We ran B1WC on As4Be4Ge3P2Sb2Si [P1] and found that its calculated band gap is 0.64 eV.
We ran PBEsol on the (110) surface of AgAuLa2Mg4 [Amm2] (film 9.9 angstroms in thickness) and found that its calculated band gap is 0.00 eV.
We ran HSE06 on the (100) surface of HfMoN2 [Pnma] (8.1 Å film) and found that its calculated band gap is 0.00 eV.
When the (11-20) surface of Co2FeNi4 [R3m] (film 3.7 angstroms in thickness) is calculated with r²SCAN, the calculated band gap is 0.00 eV.